## hexagonal GeSi in #187
DFT-r2SCAN results
lattice constant a: 3.907 Å
lattice constant c: 6.455 Å
density: 3.920 g/cm³
mean distance to the nearest neighbour: 2.382 Å
shortest distance between two atoms other than H: 2.367 Å